[DD-r2SCANH] CsRbGe2F6 in Pm, monoclinic: calculated smallest direct gap = 6.857 eV